Task: estimate the r2SCAN+U result for orthorhombic MnSn$_2$O$_6$ (manganese tin oxide) in Pbcn, #60.
Answer: net magnetic moment 0.00 μB per atom